First-principles data

SrSnTeO6 (P312), (11-20) surface, 5.3 Å film; DFT-r2SCAN; electron affinity 3.91 eV